BaAu2InS4 (I222)
functional: DFT-PBEsol
remark: without LO-TO splitting
top optical phonon: 319 cm⁻¹

Al2In2PSb3 (R3m)
functional: DFT-PBEsol
volume: 29.4 Å³ per atom

Heusler InCu2Gd
functional: DFT-r2SCAN
net moment: 1.80 μB per atom

GaIn4AsSb4 (Imm2), at 4.5 GPa
functional: PBE0
volume: 30.0 Å³ per atom

orthorhombic VInO4
functional: PET-OMat-S (machine-learned potential)
mean lattice thermal conductivity at 300 K: 9.046 W/(m K)
mean lattice thermal conductivity at 300 K with a single isotope of each element: 9.058 W/(m K)

NaAuTe (sodium gold telluride) (F-43m)
functional: optB88-vdW
remark: without LO-TO splitting
top optical phonon: 172 cm⁻¹

Ni2ZrTiO6 (nickel zirconium titanium oxide) (R3)
functional: GW (G₀W₀@r2SCAN)
calculated band gap: 3.86 eV

HfO2 (hafnium oxide) (Pca21), -2% (100) biaxial strain
functional: DFT-PBEsol
calculated smallest direct gap: 4.513 eV
experiment: unstrained HfO2 (phase not stated): smallest direct gap 5.9 eV

MgB2SiO6 (R-3)
functional: DFT-r2SCAN
density: 3.455 g/cm³
mean distance to the nearest neighbour: 1.493 Å
lattice constant a: 4.487 Å
lattice constant c: 14.06 Å
mean distance from the Mg site to its 6 nearest neighbours: 2.116 Å

ScZrF6 (scandium zirconium fluoride) (Fm-3m)
functional: DFT-PBEsol
volume: 17.3 Å³ per atom

BaNi3 (R-3m), +2% uniaxial strain along [0001]
functional: DFT-HSE06
remark: without LO-TO splitting
top optical phonon: 142 cm⁻¹

CaLaAl2Si2 (calcium lanthanum aluminum silicide) (P-3m1)
functional: DFT-HSE06
energy of formation: -0.55 eV per atom

CaZn5O6 (calcium zinc oxide) (P31m)
functional: DFT-HSE06
calculated smallest direct gap: 2.928 eV

Zn3PI3 (Pm)
functional: DD-r2SCANH
calculated band gap: 3.62 eV

double perovskite TaAlSr2O6 (Fm-3m), +1% (110) biaxial strain
functional: DFT-r2SCAN
lowest optical phonon at the zone centre (negative if imaginary): 39.96 cm⁻¹
mean electronic relative permittivity: 4.013
long-wavelength refractive index (mean over directions): 2.003

GaCdPSe (R3m)
functional: PET-MAD-S 1.6 (machine-learned potential)
volume: 24.0 Å³ per atom

RbCsP2F8 (C2)
functional: DFT-PBEsol
static permittivity: 6.8

Pb4GeS4Se (R3m)
functional: DFT-HSE06
density: 7.106 g/cm³
mean distance to the nearest neighbour: 2.856 Å
lattice constant a: 4.159 Å
lattice constant c: 51.88 Å
mean distance from the Ge site to its 6 nearest neighbours: 2.838 Å

RbLiBr2 (Immm), -1.5% uniaxial strain along [100]
functional: MACE-MPA-0 (machine-learned potential)
energy relative to the unstrained cell: 0.538 meV/atom
uniaxial stress, positive in tension: -0.345 GPa

intermetallic MgGaPd2 (Fm-3m)
functional: DFT-PBEsol
remark: without LO-TO splitting
top optical phonon: 287 cm⁻¹

AuGeTe4 (C2/m), +2.4% (010) biaxial strain
functional: rev-vdW-DF2
density of states within about 0.2 eV of the Fermi level: 0.568 states/eV per atom
mean in-plane stress, positive in tension: 1.403 GPa

In4As2NP (Cm), +1% uniaxial strain along [001]
functional: MACE-MPA-0 (machine-learned potential)
lowest optical phonon at the zone centre (negative if imaginary): 46.55 cm⁻¹

Ba3Sr5Si16 (barium strontium silicide) (Pm)
functional: DFT-r2SCAN
remark: doubtful
mean electronic relative permittivity: 11.15
long-wavelength refractive index (mean over directions): 3.339

NaAlSe2 (sodium aluminum selenide) (C2/c)
functional: MN12-SX
calculated band gap: 3.63 eV